DFT results

crystal	symmetry	system	method	ΔE_sub [eV]
EuRhAl4Si2	P4/mmm	Ir atom occupying a Rh lattice site (IrRh), 1 of 4 replaced	PBEsol	-0.05